a-InGaZnO4 (low density, 5.53 g/cc), O atom (neighbours In at 2.05 Å (which has 5 O), In at 2.05 Å (4 O), In at 2.19 Å (6 O); 3.08 Å from the defect) at an O vacancy holding one H (charge 0; as H on metal; the missing O was bonded to 2 In and 1 Zn; nearest metals In at 1.9 Å, In at 2.3 Å, Zn at 2.4 Å, In at 3.2 Å and Zn at 3.3 Å)
functional: r²SCAN
remark: a learned potential made the glass; this form is never the stable one in HSE06
net s spin on the atom (in its PAW sphere): 0.004 electrons
net p spin on the atom (in its PAW sphere): 0.082 electrons

amorphous In-Ga-Zn-O (In:Ga:Zn = 2:1:2), In atom (neighbours O at 2.10, 2.10, 2.19, 2.20, 2.23 and 2.31 Å; nearest metal Ga at 3.04 Å; 4.02 Å from the defect) at an O vacancy (charge +1; the missing O was bonded to 2 Ga and 1 Zn; nearest metals Ga at 1.6 Å, Ga at 1.9 Å, Zn at 2.1 Å, Zn at 3.0 Å and In at 3.2 Å)
functional: r²SCAN
remark: a learned potential made the glass; this form is never the stable one in HSE06
net s spin on the atom (in its PAW sphere): 0.001 electrons
net p spin on the atom (in its PAW sphere): 0.000 electrons
net d spin on the atom (in its PAW sphere): 0.000 electrons

amorphous form of Ga2O3, Ga atom (neighbours O at 1.80, 1.89, 1.90 and 1.91 Å; nearest metal Ga at 2.89 Å; 2.92 Å from the defect) at interstitial H (charge 0; as unbonded H; nearest metals Ga at 2.6 Å, Ga at 2.9 Å, Ga at 2.9 Å, Ga at 2.9 Å and Ga at 3.0 Å)
functional: HSE06 on r2SCAN geometries
remark: a learned potential made the glass; the structure isn't a minimum in HSE06; this form is never the stable one in HSE06
net s spin on the atom (in its PAW sphere): -0.001 electrons
net p spin on the atom (in its PAW sphere): -0.001 electrons
net d spin on the atom (in its PAW sphere): 0.000 electrons

amorphous In-Ga-Zn oxide (In:Ga:Zn = 1:2:1), O atom (neighbours Ga at 1.92 Å (which has 4 O), Ga at 1.94 Å (4 O), In at 2.34 Å (5 O), In at 2.39 Å (6 O); 3.1 Å from the defect) at an O vacancy (charge +1; the missing O was bonded to 1 In, 1 Ga and 1 Zn; nearest metals Ga at 2.0 Å, Zn at 2.0 Å, In at 2.9 Å, Ga at 3.1 Å and Ga at 3.2 Å)
functional: r²SCAN
remark: a learned potential made the glass; this form is never the stable one in HSE06
net s spin on the atom (in its PAW sphere): 0.003 electrons
net p spin on the atom (in its PAW sphere): 0.042 electrons

amorphous In-Zn-O with In:Zn = 2:1, In atom (neighbours O at 2.02, 2.07, 2.10, 2.29 and 2.37 Å; nearest metal Zn at 2.78 Å; 2.72 Å from the defect) at an O vacancy holding one H (charge 0; as H on metal; the missing O was bonded to 3 In; nearest metals In at 2.0 Å, In at 2.0 Å, In at 2.7 Å, In at 3.4 Å and In at 3.5 Å)
functional: r²SCAN
remark: a learned potential made the glass; it may ionize in a larger cell; this form is never the stable one in HSE06
net s spin on the atom (in its PAW sphere): -0.002 electrons
net p spin on the atom (in its PAW sphere): 0.002 electrons
net d spin on the atom (in its PAW sphere): 0.005 electrons

amorphous In-Ga-Zn-O (In:Ga:Zn = 1:4:1), In atom (neighbours O at 2.05, 2.11, 2.15, 2.19 and 2.20 Å; nearest metal Ga at 2.81 Å; 2.18 Å from the defect) at an O vacancy (charge +1; the missing O was bonded to 1 In and 2 Ga; nearest metals Ga at 1.7 Å, In at 2.2 Å, Ga at 2.7 Å, In at 3.4 Å and Ga at 3.4 Å)
functional: r²SCAN
remark: a learned potential made the glass; this form is never the stable one in HSE06
net s spin on the atom (in its PAW sphere): 0.021 electrons
net p spin on the atom (in its PAW sphere): 0.016 electrons
net d spin on the atom (in its PAW sphere): 0.007 electrons